Compound	Symmetry	System	Method	Remark	Result
CaF2	Fm-3m	Na on Ca's site next to a vacancy of F, charge 0, atom: Ca with 7 F at 2.27 to 2.33 Å, 2.5 Å from the defect	PBEsol ΔSCF on r²SCAN geometries	such values missed their lab check, which had only other elements	Ca 2p BE shift vs. pristine crystal -0.01 eV
monoclinic HfO₂	-	nitrogen-calcium pair (N_{O}–Ca_{Hf}), charge +3, on the O site with 3 Hf at 2.04 to 2.14 Å, atom: Ca with 6 O at 2.17 to 2.43 Å, part of the defect	r²SCAN ΔSCF	such values missed their lab check, which had only other elements	Ca 2p XPS chemical shift vs. Ca on the Hf site (q = -2) 1.83 eV; initial-state contribution to the Ca 2p core-level shift relative to substitutional Ca on the Hf site in charge state -2 1.81 eV; Ca 2p XPS shift due to final-state effects (referenced to calcium substituting for hafnium in the -2 charge state) 0.02 eV